DFT results

skippenite (Bi2Se2Te) (R-3m, #166), ruthenium-on-bismuth substitution, 1 in every 14 substituted by rVV10 (remark: doubtful: the moment doesn't fit the electron count, so bands are partly filled on this k-mesh) => total spin magnetic moment of the cell 0.750 Bohr magnetons, largest atomic spin magnetic moment 0.413 Bohr magnetons